* In₂Ir₂Fe₂TiZr (space group No. 115), lattice fixed to that of ZrTiFe₂Ir₂Al₂: LDA average DOS within approximately ±0.2 eV of the Fermi level 0.223 states/eV per atom
* V₂SnS₅Te (space group No. 156): r²SCAN+D3(BJ) unit-cell parameter a 3.404 Å, c-axis length 18.20 Å, D_calc 4.622 g cm⁻³, average nearest-neighbor distance 2.482 Å, distance from vanadium to the closest atom in its first coordination shell 2.350 Å, longest V–neighbour distance in the first coordination sphere 2.428 Å
* ZnCu7 (space group Fm-3m): BEEF-vdW formation energy per atom -0.03 eV atom⁻¹
* Al₂PtZr₆ (space group No. 189): MACE-MPA-0 (machine-learned potential) G_VRH 42.98 GPa, Hill Young's modulus EH 114.6 GPa, elastic constant C11 171.7 GPa, elastic constant C12 80.22 GPa, elastic constant C13 97.90 GPa, elastic constant C33 137.2 GPa
* LuBaP₂O₈ (space group No. 164), -1% biaxial strain parallel to (0001): r2SCAN volume 15.5 Å³ per atom
* PtNi₃La₄O₁₀ (space group No. 2), -2% biaxial strain parallel to (001): r2SCAN magnetic moment per atom 0.22 μB per atom
* beta-acetonitrile (C₂H₃N) (space group No. 36): HSE06+D3 electron effective mass m* 1.25 m0
* SnRu₄Nb₃ (space group No. 166): r2SCAN volume 15.9 Å³ per atom